Computed values

crystal, space group, functional, remark, arithmetic mean of the Voigt and Reuss shear moduli [GPa], modulus of elasticity (Hill average) [GPa]
PtCoNi₂Si₄, No. 6, SevenNet-0 (machine-learned potential), doubtful: it relaxed to a cell whose proportions differ from the given one's by over 8%, 45.43, 125.2